First-principles data

With PET-OMat-S+D3(BJ) (machine-learned potential), we obtain for Sc6InGaN8 (space group R3m) a volume of 11 Å^3/atom. Calculations on ordered Ti2.5Hf0.5Sb (space group P-4m2) with PET-OMat-S (machine-learned potential) yield a volume of 18 Å^3/atom.